Task: estimate the ωB97X-D3(BJ) result for gaseous SiHClI2 (name: chlorodiiodosilane).
Answer: zero-point energy EZP 0.348 eV, harmonic wavenumber of the lowest-frequency vibration 84 1/cm and highest normal-mode frequency (harmonic) 2313 1/cm

Task: estimate the LDA result for wurtzite GaN with Y on 33.3% of the cation sites ((0001) film at +1% biaxial strain, one quasi-random Ga32Y16N48 cell) (remark: not checked against measurements).
Answer: a-axis lattice constant 3.401 Å and c-axis length 5.185 Å

Task: estimate the transition-state theory on HSE06-D3(BJ)//r2SCAN+rVV10 result for the etch step (*N)2(*NH)SnF + HF(g) + H2O(g) → (*N)2SnF2···*NH2 + H2O(g) (HF adding across the Sn-N back bond (to *NH), with H2O as the proton's relay; Sn in place of the reacting Si atom) on (0001)-oriented β-Si3N4 covered by NH2 and NH species at respective areal densities of 6.0 and 6.0 per nm² (cell area 1.50 nm²) (remark: r2SCAN+rVV10 missed its lab check on barriers; a lower path may exist).
Answer: base-10 logarithm of the first-order rate constant in s⁻¹ for reaction of the adsorbed reactant at 25 °C -5.6, base-10 logarithm of the first-order rate constant in s⁻¹ for reaction of the adsorbed reactant at 250 °C 1.7 and base-10 logarithm of the first-order rate constant in s⁻¹ for reaction of the adsorbed reactant at 600 °C 5.7

Task: estimate the DD-PBE0 on HSE06 geometries result for a gallium–iron defect pair (Ga_Si–Fe_i) in diamond cubic silicon in Fd-3m, no. 227 (charge 0, spin 3/2, about C3v symmetry, nucleus: Si with 4 Si at 2.34 to 2.36 Å, 4.79 Å from the atom with the most spin, mean of 3 alike).
Answer: atomic spin population (Voronoi partitioning) 0.005 electrons

Q: What does transition-state theory on rev-vdW-DF2//r2SCAN+rVV10 give for the reaction HfI4 → HfI3* + I* at a full inhibitor layer of pyridine (bound by pyridine → pyridine*; 2.5 per nm²) on clean Ru(0001) surface (1.57 nm² surface unit cell, gas-phase pressure of 10 Pa) (remark: not checked against measurements; from a constrained structure, not a true saddle; the inhibitors move aside, over an unknown barrier; with estimated vibrations)?
A: The log10 of the back-reaction rate constant in s⁻¹ at 250 °C is 11.9 and the log10 of the forward turnover frequency in s⁻¹ at 250 °C, neglecting the reverse reaction is 3.9.

Q: What does rev-vdW-DF2//r2SCAN+rVV10 give for SiPh(OMe)3 adsorbed on amorphous SiO2 with 4.1 OH per nm² (0.69 intact molecules per nm²) (remark: the same calculation in r2SCAN+rVV10 missed its lab check; one small patch, and a learned potential made the glass; the surface is metastable, as it has a lower form)?
A: The adsorption energy E_ads (negative = exothermic) is -1.38 eV.

Task: estimate the r2SCAN+rVV10 result for the band of the As-H stretch of AsH bonded to three Al (one mode per cell) at the reacting site after the step AsH2C(CH3)3(g) → AsHC(CH3)3* + H* (at two bonded surface atoms (bare Al and bare As)) on clean AlAs(110) (1.4 nm² surface cell) (remark: not checked against measurements; the product may have lower forms).
Answer: out-of-plane IR intensity per cell 3.5 km/mol

Task: estimate the optB88-vdW//rev-vdW-DF2 result for the transfer of one chlorine atom from adsorbed Mo(NH3)Cl3 to the Mo/N-terminated β-Mo2N(001) surface to leave adsorbed Mo(NH3)Cl2 (remark: this method puts whole depositions too far uphill).
Answer: ΔE_rxn (species adsorbed separately) -0.23 eV

Task: estimate the HSE06 (partly with r2SCAN force constants) + T-matrix and Boltzmann transport result for an arsenic interstitial in diamond (carbon) (defect conc. 1E20/cm3, q = +1, 2 unpaired e⁻, excl. free-carrier scattering) (remark: the same calculation in r2SCAN missed its lab check on dopants that give free carriers; leaves out scattering by the defect's spin or reorientation; from a small supercell, whose images affect the defect strongly).
Answer: lattice thermal conductivity reduction at 300 K 84 % and additional thermal resistivity at 300 K 2.0 m K/kW

Q: What does r2SCAN give for a Zn atom (bonded to 4 O; 3.38 Å from the defect) at an O vacancy holding one H (charge -1; as H on metal; the missing O was bonded to 3 In and 1 Ga; nearest metals Ga at 1.6 Å, In at 2.2 Å, In at 2.4 Å, In at 2.5 Å and Ga at 3.4 Å) in amorphous InGaZnO_x (In/Ga/Zn molar ratio 2/1/2) (remark: such values missed their lab check; a learned potential made the glass; the structure isn't a minimum in HSE06; it may ionize in a larger cell; metals trap two of the electrons, and in HSE06 such forms are almost never as stable as charge +1; the sign means little, as η is near 1)?
A: The ⁶⁷Zn quadrupolar coupling constant C_Q is -18.3 MHz and the quadrupole asymmetry parameter η is 0.91.

Q: What does r2SCAN + a Boltzmann size-effect model give for hexagonal intermetallic Zr4Al3 in P6/mmm, no. 191 ((0001)-oriented single crystal, current in the (0001) plane at 90° to [11-20], completely diffuse boundary scattering at the surfaces) (remark: not checked against measurements; its bulk resistivity comes from a calculation that missed its lab check)?
A: The square-wire resistivity at 295 K and 5 nm linewidth is 63.1 uOhm cm, the square-wire resistivity at 295 K and 10 nm linewidth is 46.7 uOhm cm and the square-wire resistivity at 295 K and 20 nm linewidth is 38.1 uOhm cm.

Task: estimate the optB88-vdW//r2SCAN+rVV10 result for the reaction Ru(EtCp)(dmpd) → C14H19Ru* + H* (by C-H scission; Ru(EtCp)(dmpd) = (2,4-dimethylpentadienyl)(ethylcyclopentadienyl)ruthenium) on clean W(110) surface (surface cell area 1.13 nm²) (remark: r2SCAN+rVV10 missed its lab check on barriers; from a constrained structure, not a true saddle).
Answer: ETS relative to the separated reactants -1.41 eV

Task: estimate the r2SCAN result for the •Si≡Si3 defect near the Si2N2O/Si(001) interface (1.0 Å into the Si from interface 2, total charge 0, reaction: Si-H + H2O → Si-OH + H2) (remark: one path at one site in one model; the bonds that change differ from those named; only H's modes are counted; not checked against measurements).
Answer: forward-barrier shift from zero-point motion with hydrogen -0.147 eV, ΔE_ZPE‡ (forward, D) -0.104 eV, zero-point shift of the backward barrier, protium -0.037 eV, ΔZPE of the reverse barrier with deuterium -0.027 eV, zero-point vibrational energy (ZPVE) correction to the energy of reaction, with H -0.110 eV and zero-point energy correction to the reaction energy, with deuterium -0.078 eV

Task: estimate the PBEsol result for Ge on Ga's site in zinc-blende GaSb in F-43m (charge +1) (remark: the host's gap nearly or wholly closes in this functional).
Answer: spring constant along the Ge–Sb axis for each of the 4 nearest Sb atoms 5.2 eV/Å²

Task: estimate the HSE06 on r2SCAN geometries result for a Ga atom (neighbours O at 1.84, 1.86 and 1.91 Å; nearest metal Zn at 2.70 Å; 1.58 Å from the defect) with the most spin in its sphere at an O vacancy (charge +1; the missing O was bonded to 2 Ga and 3 Zn; nearest metals Ga at 1.6 Å, Zn at 2.3 Å, Zn at 2.4 Å, Ga at 2.4 Å and Zn at 2.4 Å) in low-density a-InGaZnO4 (ρ = 5.53 g/cm³) (remark: not checked against measurements; a learned potential made the glass; this method's Ga and In couplings were 30 to 70% too small in two measured radicals; the isotropic part lacks core polarization; this form is never the stable one in HSE06).
Answer: Fermi contact term of the ⁶⁹Ga nucleus 1698 MHz, smallest-magnitude principal value of the ⁶⁹Ga hyperfine tensor 1633 MHz, ⁶⁹Ga HFC tensor principal value of intermediate magnitude 1640 MHz and principal ⁶⁹Ga hyperfine coupling constant of largest magnitude 1820 MHz

Task: estimate the PBEsol result for As substituting for Si at the coincidence interface of tetragonal MoSi2(110) with β-Si3N4(0001) (A = 0.53 nm² per solute, coincidence lattice of 3:1 surface meshes, azimuthal rotation 29.9°, Si3N4 strained by 3.1% and 2.8%) (remark: not checked against measurements; an idealized interface, with no sites tried inside the Si3N4).
Answer: segregation energy at the most stable site, relative to a substitutional site in bulk MoSi2 (negative = favorable segregation) -0.92 eV

Task: estimate the r2SCAN result for H_O (one H on an O site) in amorphous In-Ga-Zn oxide with In:Ga:Zn = 3:2:1 (H attached to In at a distance of 1.69 Å, q = -1, no O closer to H than the one at 2.07 Å) (remark: a learned potential made the glass; this method's wavenumbers just missed their lab check).
Answer: maximum harmonic vibrational wavenumber of H 1963 1/cm and q_Bader(H) -0.33 e

Q: What does rev-vdW-DF2 give for an ordered monolayer of the phosphonic acid C11H25O4P (R-PO(OH)2 → RPO3H* + ½ H2, R = 11-hydroxyundecyl) on bare Mo(110) surface (4.77 × 10¹⁴ molecules/cm², 1 per cell) (remark: this kind of calculation missed its lab check)?
A: The monolayer thickness d between the uppermost atoms of the uncoated substrate and of the molecules, neglecting H is 15.7 Å.

Task: estimate the DD-r2SCAN result for a substitutional nickel impurity at the gallium site in β-gallium oxide in C2/m, no. 12 (lowest-energy structure taken separately for each charge) (remark: the supercell may bias an open shell's anisotropy; not checked against measurements).
Answer: lowest eigenvalue of the elastic dipole tensor in charge state 0 (positive for lattice expansion) -4.7 eV, second-largest principal component of the elastic dipole tensor for charge state 0 (positive if the defect expands the lattice) -3.5 eV and largest eigenvalue of the defect force-dipole tensor at charge 0 (positive when the defect expands the lattice) 0.9 eV

Q: What does r2SCAN give for cubic Al (aluminum) in Fm-3m, no. 225 (relaxed [111] tensile loading at a fixed hydrostatic pressure of 4 GPa, with the pressurized crystal as the stress and strain reference)?
A: The d(Al–Al) (most elongated Al–Al bond, tensile strain ε = 12.5%) is 3.001 Å and the d(Al–Al) (most elongated Al–Al bond, tensile strain ε = 15%) is 3.047 Å.

Task: estimate the rev-vdW-DF2 result for H ingress at the Si-terminated (111) face of TiSi2 (C54) (axes a < b < c, the most weakly bound atom of an adsorbed layer of 10.3 H atoms/nm² (7 per cell), with the others left on the surface, from its most stable site up to 2.15 Å deep to that 2.15 to 4.3 Å deep) (remark: not checked against measurements; the clean surface is partly reconstructed; the shallow and deep sites lie at nearly one depth; the layer reconstructs the surface, and other reconstructions may be lower).
Answer: ZPE-uncorrected overall barrier 0.05 eV, ΔE_ZPE (transition state minus initial state) -0.02 eV and rate prefactor ν at 300 °C 8.9e+12 s⁻¹

Q: What does r2SCAN give for F on O's site in amorphous In-Zn oxide (In:Zn = 1:2) (at an O site originally bonded to Zn at 1.95 Å, Zn at 1.98 Å, In at 2.17 Å, In at 2.28 Å) (remark: a learned potential made the glass; not checked against measurements; one site in one model)?
A: The reaction energy for filling the oxygen vacancy with ½F2 (charge state 0 → +1, Fermi level at the CBM, negative if favorable) is -5.19 eV and the reaction energy for filling the oxygen vacancy with ½F2 (charge state +2 → +1, Fermi level at the CBM, negative if favorable) is -3.00 eV.

Task: estimate the r2SCAN-D4//ωB97X-D3(BJ) result for gaseous Fe(CO)3(CNMe) (name: tricarbonyl(methyl isocyanide)iron) (remark: not checked against measurements; a ground state's spin is unsure).
Answer: ionization energy without geometry relaxation 7.48 eV, IE_ad 6.80 eV, vertical electron affinity (VEA) 1.16 eV and adiabatic electron affinity (AEA) 2.08 eV

Task: estimate the r2SCAN+rVV10 result for a freestanding HfO2 membrane with (001) faces and 8 cation layers, derived from the polar oIII polymorph (Pca2_1) (polarization along c, per 26 Å² cell: 2 H2O on each side, 1 H⁺ removed from the positive side and added to the negative side) (remark: not checked against measurements; rough, as the bare film leaves this phase).
Answer: H2O adsorption energy per cell relative to the bare film (negative = favorable) -6.626 eV

Q: What does r2SCAN+rVV10 give for SiHMe3 adsorbed on hydroxylated monoclinic ZrO2(-111), with 4.5 bridging OH per nm² (0.75 intact molecules per nm²)?
A: The sum of the net atomic Bader charges over the adsorbate is 0.03 e and the adsorption-induced vacuum level shift is -0.32 eV.

Q: What does r2SCAN ΔSCF give for a Ga atom (neighbours O at 1.87, 1.88, 1.90 and 1.98 Å; nearest metal Zn at 3.05 Å) in amorphous InGaZnO_x (In/Ga/Zn molar ratio 4/1/1) (undefected host, quenched structure no. 1) (remark: not checked against measurements; a learned potential made the glass)?
A: The Ga 2p XPS binding energy shift vs. the mean over Ga atoms in the defect-free film is 0.34 eV.

Q: What does r2SCAN+rVV10//rev-vdW-DF2 give for RhCp(CO)2 adsorbed on Rh(111) precovered with 5.1 O per nm² (supercell area of 1.57 nm²) (remark: the same calculation in rev-vdW-DF2 missed its lab check on clean surfaces; the slab's lower magnetic state isn't used)?
A: The E_ads (negative if bound) is -3.22 eV.

Task: estimate the RPBE result for Mg segregant at the N-terminated Cu(111)/WC-type TaN(0001) coincidence interface (A = 0.66 nm² per solute, coincidence lattice of 4:3 surface meshes, azimuthal rotation 30°, TaN strained by -0.6% and -0.6%) (remark: the same calculation in r2SCAN missed its lab check; an idealized interface, with no sites tried inside the TaN; the fracture surfaces are metastable).
Answer: Rice-Wang strengthening energy per solute atom (positive = strengthening, negative = embrittling), solute remaining on the TaN surface -0.33 eV

Task: estimate the r2SCAN on r2SCAN+rVV10 geometries result for the reaction Al-O + NH3 → Al-NH2 + H-O of one molecule with one Al-O bond in amorphous-phase Al2O3 (local geometry of one bond selected for a low transition state: length 1.83 Å, Al–O–Al angles involving it 118° and 148°, 5 O nearest neighbours at the attacked Al, 3 Al at the leaving O) (remark: barely checked against measurements; a learned potential made the glass; other bonds change too; probably about 0.2 eV too low, to judge by coupled cluster on molecules; the search is unsure in glasses with a metal; includes a lasting rearrangement of the glass).
Answer: E(TS) − E(free molecule) − E(empty glass) 0.68 eV

Task: estimate the ωB97M-V//ωB97X-D3(BJ) result for the gas-phase dissociative ionization e⁻ + ZrCl(OEt) → ZrCl⁺ + OEt + 2 e⁻ (remark: not checked against measurements; a ground state's spin is unsure; a structure keeps a stray imaginary mode).
Answer: minimum energy thermochemically required for the reaction at 0 K 11.68 eV

Q: What does ωB97M-V/SMD//B3LYP-D4 give for the first intermediate in the aqueous oxidation of the Ga-As bond of Ga(OH)2(H2O)-AsH2 (a cluster model of GaAs) by H2O2 (3 further explicit waters, etchant at 1 mol/L, multistep oxidation; at this point: with the bond whole and no new group other than water on the metal after the oxidant has split)?
A: The WBI of the Ga–As bond to the leaving group is 0.72, the net atomic charge of the gallium centre from intrinsic atomic orbitals is 1.17 e and the net atomic charge of the leaving As from IAO population analysis is 0.86 e.

Task: estimate the scalar-relativistic r2SCAN result for a free pair of neutral carbon and phosphorus atoms (most stable electronic state found).
Answer: highest occupied molecular orbital energy at a separation of 0.7 Å -2.55 eV, highest occupied molecular orbital energy at a separation of 0.8 Å -2.98 eV, highest occupied molecular orbital energy at a separation of 0.9 Å -5.00 eV, highest occupied molecular orbital energy at a separation of 1 Å -6.49 eV, highest occupied molecular orbital energy at a separation of 1.1 Å -7.31 eV and highest occupied molecular orbital energy at a separation of 1.2 Å -7.79 eV